Computed values

We ran r²SCAN on LaFeGe3 [I4mm] and found that its ρ is 7.13 g cm⁻³, its energy relative to competing phases is 30 meV atom⁻¹, its energy of cohesion is 4.49 eV atom⁻¹ and its N(E<sub>F</sub>) is 0.32 per eV per atom. We ran HSE on RbTaB6O12 [R-3] and found that its computed band gap is 6.54 eV. We ran HSE on trigonal K<sub>3</sub>NaP<sub>2</sub>O<sub>6</sub>F<sub>2</sub> [P-3m1, #164] and found that its static ε<sub>r</sub> is 6.6. We ran HSE on tetragonal CsLu(CO<sub>3</sub>)<sub>2</sub> [I-4m2, #119] and found that its ion-clamped dielectric constant is 2.31, its lowest zone-center optical phonon frequency is 44 1/cm and its wavenumber of the highest vibrational mode at the Brillouin zone center with TO–LO splitting is 1663 1/cm. We ran GGA-PBEsol on SrTa2S4 [Imm2] (temperature: 300) and found that its κ<sub>L</sub> in the highest-conductivity direction (BTE, PBEsol, 300 K) is 17.80 W/(m·K), its lowest directional lattice thermal conductivity at room temperature (PBEsol) is 5.22 W/(m·K), its PBEsol lattice thermal conductivity anisotropy κ<sub>max</sub>/κ<sub>min</sub> at room temperature is 3.4, its average κ<sub>L</sub> at room temperature without isotope scattering (PBEsol, phonon BTE) is 12.60 W/(m·K), its phonon ⟨Γ/ω⟩ at room temperature (PBEsol, BTE) is 0.5 % and its Λ<sub>50</sub> (PBEsol phonon BTE, 300 K) is 69.6 nm. We ran HSE on rhombohedral NaNbN<sub>2</sub> [R-3m, #166] and found that its volume per atom is 11.8 Å^3/atom. Measurements on Ba0.5Sr0.5TiO3 (alloy, Pm-3m) find an electronic permittivity of 5.37 (298 K, square of refractive index, film deposited at 0% OMR, refractive index squared). We ran r²SCAN on rhombohedral BST50 [R3m, #160] and found that its ion-clamped dielectric constant is 5.38, its lowest zone-center optical phonon frequency is 102 1/cm, its wavenumber of the highest vibrational mode at the Brillouin zone center with TO–LO splitting is 805 1/cm and its mean wavenumber of the polar vibrational modes is 153 1/cm. We ran r²SCAN on orthorhombic Ga<sub>3</sub>Al<sub>5</sub> [Cmmm, #65] and found that its ΔH<sub>f</sub> is 0.07 eV atom⁻¹.